Computed values

Formula  Symmetry  System  Method  Mean transverse strain [%]
Cu$_5$Zn$_4$In  P4/mmm  -0.8% uniaxial deformation along [110]  r2SCAN  0.238